| compound | space group | case | functional | result |
|---|---|---|---|---|
| CuPdLaCa | Pm | - | PET-OMat-S (machine-learned potential) | bulk modulus 48 GPa |
| Ag6AuPd | P-6m2 | copper atom occupying a gold lattice site, 1 in 6 | HSE06 hybrid DFT | density of states within about 0.4 eV of the Fermi level 0.221 states/eV per atom |